Calculated properties

DFT-PBEsol gives Co2Fe4Ni3 (space group C2/m) (keeping the Co2Pt4Ni3 lattice) an electronic density of states near the Fermi level (within about 0.2 eV) of 1.236 states/eV per atom, a spin polarisation of the electronic states near the Fermi level of -73.80 % and a max. atomic spin moment m_s of 2.807 μB.